Ag2GeSTe2 (space group Cmc21), (100)-oriented surface, 19.5 Å thin film / GGA-PBEsol / E_surf: 0.14 J m⁻²